DFT results

ZnSn5O6 (space group P4mm) by HSE06@PBE => calculated band-gap energy 1.0 eV
CrMnP2 (space group P-3m1) by DFT-PBE => E_form -0.5 eV atom⁻¹
GePbC2 (space group P-6m2) by DFT (LDA) => c33 31.46 GPa, c44 13.79 GPa, VRH Poisson's ratio 0.276
BaCoHfO4 (space group I4mm) by DFT-PBEsol => cell volume per atom 13 Å³/atom
AgScF4 (space group R-3m) by SevenNet-0 (machine-learned potential) => polycrystalline shear modulus in the Voigt-Reuss-Hill approximation 13.01 GPa, modulus of elasticity (Hill average) 36.86 GPa, c11 100.9 GPa, c12 81.28 GPa, c13 52.35 GPa, c33 95.04 GPa
In2BSbAs2 (space group Imm2), -1.5% biaxial strain in the (001) plane by DFT (LDA) => elastic strain energy 3.801 meV per atom, average in-plane stress (σ_xx + σ_yy)/2 (tensile > 0) -1.724 GPa
ordered LaSi0.5Ge0.5 (space group Pmn21) by SevenNet-l3i5 (machine-learned potential) => E_form -0.8 eV atom⁻¹
BiSb3Te6, 2D sheet by optB88-vdW => IP 5.3 eV